Calculated properties

## Al on In's site with added H near the interface of amorphous HfO2 on amorphous In2O3, 6.7 Å into the amorphous In2O3 from interface 1
hybrid DFT (HSE06) results
remark: one site in one model; not checked against measurements
binding energy (positive if bound) relative to interstitial H 4.9 Å into the amorphous In2O3 (Fermi level at the VBM of amorphous In2O3): -0.35 eV
binding energy (positive if bound) relative to interstitial H 4.9 Å into the amorphous In2O3 (Fermi level at mid-gap of amorphous In2O3): -0.35 eV
binding energy (positive if bound) relative to interstitial H 4.9 Å into the amorphous In2O3 (Fermi level at the CBM of amorphous In2O3): -0.35 eV